First-principles data

SiO₂ on biaxially strained Si₀.₇₅Ge₀.₂₅(001) (in-plane lattice constant of Si), Si dangling bond (backed by two Si and one Ge, a model of the Pb1 centre) near the interface, 1.0 Å into the Si0.75Ge0.25 from interface 1, total charge +1, reaction: Si-F → bare Si + F in a nearby bond
functional: HISS
remark: one path at one site in one model; the bonds that change differ from those named; the products have a lower arrangement; not checked against measurements
activation energy of the reverse reaction: 0.08 eV

fluorinated rutile-phase GeO₂(110) carrying 5.6 on-top F and 5.6 bridging F per nm², etch step *GeF2 + *O + HF(g) + HF(g) → *GeF2-F + *O-H + HF(g) (HF splitting its H-F bond over GeF2 and O, with a second HF as the proton's relay), one Ge whose initial neighbour distances are O 1.84, O 1.84, O 1.86, O 1.86, F 1.92, F 1.92 Å, in a 1.07 nm² cell
functional: rev-vdW-DF2//r2SCAN+rVV10
remark: not checked against measurements; other bonds change too; sensitive to the slab's thickness; the product isn't quite the equation's
reverse barrier from the adsorbed products: 0.10 eV

AsGaIn≡As• centre near the interface of Al₂O₃ on As-terminated In₀.₅Ga₀.₅As(001), 1.4 Å into the In0.5Ga0.5As from interface 2, the lower As-terminated (001) face of In0.5Ga0.5As against Al2O3, total charge 0, reaction: As-H + H2O → As-OH + H2
functional: r2SCAN
remark: one path at one site in one model; an end point may not be fully relaxed; may include a change elsewhere in the stack; more than one step, with one saddle converged; not checked against measurements
activation energy of the reverse reaction: 0.45 eV

amorphous Ta₂O₅ surface bearing 4.7 OH per square nanometer, etch step *Ta + *OH + HI(g) → *Ta-I + H2O(g) (HI turning OH into H2O), one Ta whose initial Ta–O distances are 1.86, 1.90, 1.93, 1.97, 2.16, 2.17 Å, in a 1.27 nm² cell
functional: HSE06-D3(BJ)//r2SCAN+rVV10
remark: not checked against measurements; a higher saddle may lie on the way; one patch of a glass that a learned potential made; the saddle covers only a later part of the step; the saddle covers only part of the step; the surface is metastable, as it has a lower form
reverse barrier from the adsorbed products: 0.06 eV

hydroxylated α-quartz SiO₂(101̄0) with 7.6 vicinal silanols nm⁻², etch step (*O)SiF3 + HF(g) + HF(g) → *OH + HF(g) + SiF4(g) (HF breaking the last Si-O back bond, with a second HF as the proton's relay; once the site has reacted with 2 HF), 1.31 nm² slab model
functional: r2SCAN+rVV10
remark: this method missed its lab check on barriers; a higher saddle may lie on the way; the saddle covers only a later part of the step; the saddle covers only part of the step
reverse barrier from the adsorbed products: 1.14 eV

clean (110) facet of In₀.₅Ga₀.₅As, etch step *Ga + *AsH2 + HF(g) → *Ga-F + AsH3(g) (HF turning AsH2 into AsH3, with its F going to Ga; once the site has reacted with 2 HF), 1.46 nm² slab model
functional: r2SCAN+rVV10
remark: not checked against measurements; a higher saddle may lie on the way; the alloy is an ordered stand-in; the saddle covers only a later part of the step; the saddle covers only part of the step
reverse barrier from the adsorbed products: 0.08 eV

vacant N site near the interface of SiO₂ on both polar faces of Al₀.₂₅Ga₀.₇₅N, 3.9 Å into the Al0.25Ga0.75N from interface 1, the metal face, (0001), of Al0.25Ga0.75N against SiO2, total charge +2, reaction: H in the N vacancy → the vacancy + H on a nearby anion
functional: r2SCAN
remark: one path at one site in one model; the products have a lower arrangement; not checked against measurements
activation energy of the reverse reaction: 0.86 eV
total-energy change from initial to final state: 1.21 eV

clean Si(111)-2x2, adatom model, reaction SbCl3(g) → SbCl2* + Cl* (dissociative adsorption; SbCl2 goes to the Si rest atom and Cl to the Si adatom) at an adatom and the nearest rest atom (bare Si and bare Si), lateral cell area of 1.54 nm²
functional: r2SCAN+rVV10
remark: this method missed its lab check on barriers; other bonds change too
reverse reaction barrier: 1.18 eV

otherwise H-terminated Ge(001)-(2×1), reaction SbH3(g) → SbH2* + H* (dissociative adsorption; SbH2 goes to the Sn atom and H to the Ge atom) at the two atoms of one dimer (bare Ge and bare Sn), lateral cell area of 2.56 nm²
functional: HSE06-D3(BJ)//r2SCAN+rVV10 with a ωB97M-V cluster correction
remark: r2SCAN+rVV10 missed its lab check on barriers; one fragment hasn't reached its own site; other bonds change too
reverse reaction barrier: 1.49 eV

Co(0001) at a terrace loading of 1.2 F/nm², etch step *CoF + *F → CoF2(g) (the Co is an adatom, and takes F from the terrace), A = 0.84 nm² per surface cell
functional: rev-vdW-DF2//r2SCAN+rVV10
remark: not checked against measurements; the product is barely a minimum
reverse barrier from the adsorbed products: -0.04 eV

a Si dangling bond (backed by two Si and one O) near the interface of HfSiO4 on Si(001), 0.6 Å into the Si from interface 2, the lower (001) face of Si against HfSiO4, total charge +1, reaction: Si-H → bare Si + H in a nearby bond
functional: r2SCAN
remark: one path at one site in one model; the products have a lower arrangement; the same calculation in HSE06 missed its lab check
activation energy of the reverse reaction: 0.45 eV

OH/NH-terminated β-Si₃N₄(0001) (6.0 OH/nm², 6.0 NH/nm²), etch step (*N)2(*NH)Si(OH) + HF(g) + NH3(g) → (*N)2(*NH)SiF + H2O(g) + NH3(g) (HF replacing OH, with NH3 as the proton's relay), 1.50 nm² slab model
functional: rev-vdW-DF2//r2SCAN+rVV10
remark: r2SCAN+rVV10 missed its lab check on barriers; a higher saddle may lie on the way; a lower path may exist; the saddle covers only a later part of the step; the saddle covers only part of the step; the surface is metastable, as it has a lower form
reverse barrier from the adsorbed products: 1.26 eV

O vacancy in the near-interface region of amorphous Al₂O₃ on a single WSe₂ layer, 2.1 Å into the amorphous Al2O3 from interface 1, total charge +1, reaction: H in the O vacancy → the vacancy + H on a nearby anion
functional: HISS
remark: one path at one site in one model; may include a change elsewhere in the stack; not checked against measurements
activation energy of the reverse reaction: 0.06 eV

SiO₂ on biaxially strained Si₀.₅Ge₀.₅(001) (in-plane lattice constant of Si), Si dangling bond (backed by two Si and one Ge, a model of the Pb1 centre) near the interface, 1.0 Å into the Si0.5Ge0.5 from interface 1, total charge 0, reaction: Si• + H2O → Si-OH + H
functional: r2SCAN+rVV10
remark: one path at one site in one model; the released atom ends up bonded, not free; an end point may not be fully relaxed; the products have a lower arrangement; the end differs between HSE06 and r2SCAN; not checked against measurements
activation energy of the reverse reaction: 0.91 eV
total-energy change from initial to final state: 0.83 eV

hydroxylated α-Al₂O₃(0001) slab bearing 15.3 bridge-bonded OH per nm², etch step *Al + *OH + HF(g) + HF(g) → *Al-F + HF(g) + H2O(g) (HF turning OH into H2O, with a second HF as the proton's relay), A = 1.37 nm² per surface cell
functional: rev-vdW-DF2//r2SCAN+rVV10
remark: not checked against measurements; a barrierless path may exist; a higher saddle may lie on the way; a lower path may exist; a surface atom is also pulled from its site; the saddle covers only a later part of the step; the saddle covers only part of the step
reverse barrier from the adsorbed products: 0.65 eV

Ga dangling bond back-bonded to three N atoms near the interface of SiO₂ on the polar faces of GaN, 0.7 Å into the GaN from interface 1, the Ga face, (0001), of GaN against SiO2, total charge 0, reaction: among the atoms of Ga-H + HF, a step that breaks Ga-H and F-H and forms Ga-F, Ga-H and H-H
functional: HSE06
remark: one path at one site in one model; a more direct path may be much lower; an end point may not be fully relaxed; the path dips below its end; not checked against measurements
activation energy of the reverse reaction: 0.06 eV

(101̄0) face of GaN with one F adsorbed on each topmost Ga site and one H on each topmost N site, etch step *Ga + *NH2 + HF(g) → *Ga-F + NH3(g) (HF turning NH2 into NH3; once the site has reacted with 1 HF), 0.99 nm² slab model
functional: HSE06-D3(BJ)//r2SCAN+rVV10
remark: not checked against measurements; a higher saddle may lie on the way; the saddle covers only a later part of the step; the saddle covers only part of the step
reverse barrier from the adsorbed products: 1.15 eV

LaF₃ (0001), ligand transfer F* + SiHCl(CH3)2 → H* + SiFCl(CH3)2, which hands H to a top La atom (originally bonded to 9 F), A = 1.33 nm² per surface cell
functional: HSE06-D3(BJ)//r2SCAN+rVV10
remark: r2SCAN+rVV10 missed its lab check on barriers; a higher saddle may lie on the way; a lower path may exist; the barrier may be largely the molecule's release from another site; the saddle covers only a later part of the step; the saddle covers only part of the step
reverse barrier from the adsorbed products: 0.16 eV

Ge dangling bond back-bonded to three Ge atoms near the GeO₂/Ge(001) interface, 0.9 Å into the Ge from interface 1, total charge 0, reaction: Ge• + H2O → Ge-OH + H
functional: HSE06
remark: one path at one site in one model; the bonds that change differ from those named; the released atom ends up bonded, not free; an end point may not be fully relaxed; may include a change elsewhere in the stack; more than one step, with one saddle converged; the path dips below its end; not checked against measurements
activation energy of the reverse reaction: 0.38 eV

adsorbate-free InP(110), reaction CBr4(g) → CBr3* + Br* (dissociative adsorption; CBr3 goes to the P atom and Br to the In atom) at two top atoms that face each other across a trough (bare In and bare P), lateral cell area of 1.47 nm²
functional: r2SCAN+rVV10
remark: this method missed its lab check on barriers; other bonds change too
reverse reaction barrier: 1.89 eV

regular silicon-silicon bond near the interface of SiO₂ with (001) silicon (structural model 2), 1.9 Å into the Si from interface 1, total charge 0, reaction: Si-Si + NH3 → Si-NH2 + H-Si
functional: r2SCAN+rVV10
remark: one path at one site in one model; an end point may not be fully relaxed; more than one step, with one saddle converged; not checked against measurements
activation energy of the reverse reaction: 1.94 eV

an O vacancy near the interface of SiO2 on the polar faces of 4H-SiC (model 3), 0.6 Å into the amorphous SiO2 from interface 2, the C face, (000-1), of 4H-SiC against SiO2, total charge +1, reaction: among the atoms of Si-H-C, a step that breaks C-H and Si-H and forms C-Si and O-H
functional: HISS
remark: one path at one site in one model; a more direct path may be much lower; the products have a lower arrangement; not checked against measurements
activation energy of the reverse reaction: 1.19 eV

clean GaP(110) slab, etch step *GaF + HF(g) → *GaF-F + H (on 1 P) (HF splitting its H-F bond; once the site has reacted with 1 HF), A = 1.25 nm² per surface cell
functional: rev-vdW-DF2//r2SCAN+rVV10
remark: not checked against measurements; other bonds change too; the product isn't quite the equation's
Ea,rev: 1.27 eV

clean m-ZrO₂(001), etch step *OH + *OH → *O + H2O(g) (H2O forming from OH and a neighbouring OH; once the site has reacted with 2 HBr), A = 1.07 nm² per surface cell
functional: ωB97M-V//r2SCAN+rVV10
remark: not checked against measurements; a higher saddle may lie on the way; the initial surface may have a lower form; the product is barely a minimum; the saddle covers only a later part of the step; the saddle covers only part of the step; the surface is metastable, as it has a lower form
reverse barrier from the adsorbed products: 0.02 eV